Calculated properties

According to r²SCAN, an extra Ti atom in organosilicate glass (SiCOH) with CH2 as a quarter of its bridges (total cell charge +1, mean over cells of the lowest-energy site) (remark: the glass is a bond-switching model) has a Q_B(Ti) of 1.83 e and a total magnetic moment of 1 μ_B.
According to r²SCAN, an extra Ti atom in amorphous Si3N4 (charge +2, mean over cells' lowest sites) (remark: a learned potential made the glass; the guest binds to a flaw of the glass in some cells; charge or spin leaves the guest in some cells) has a Q_B(Ti) of 1.86 e and a total magnetic moment of 1 μ_B.
At the r²SCAN level, Ti(i) diffusion in MoP (P-6m2) shows a Bader atomic charge of titanium in the transition-state configuration of 1.01 e, a transition-state titanium magnetic moment of 0 μ_B, a transition-state relaxation volume of 21.0 Å3, a closest Ti-P contact in the saddle-point configuration of 2.15 Å and a closest Ti-Mo contact in the saddle-point configuration of 2.42 Å.
According to r²SCAN on r²SCAN+rVV10 geometries, a Ti atom (bonded to 4 I, and to 4 Mo of the surface) of intact adsorbed TiI4 on adsorbate-free Mo(110) (surface coverage 0.89 nm⁻²) (remark: partly dissociated, with a bond stretched by over 18%; at best metastable, as a reacted form is lower) has a Bader effective charge of titanium in the ground state of 1.14 e, a final-state Bader charge of Ti, including the core-hole charge of 0.77 e and a Bader electron gain ΔN of the adsorbate in response to core ionization (overestimates the transferred charge) of 1.26.
At the r²SCAN on r²SCAN+rVV10 geometries level, a surface Ti atom (bonded to H and 8 Si, and to B of the adsorbate; level with the adsorbate-free surface's top heavy atom) beside intact adsorbed BH3 on bare (001) surface of C54-TiSi2 (surface coverage 0.64 nm⁻²) (remark: the thin slab distorts; the surface is metastable, as it has a lower form; a bond of the surface opens) shows a Bader effective charge of titanium in the ground state of 1.29 e and a final-state Bader charge of Ti, including the core-hole charge of 0.90 e.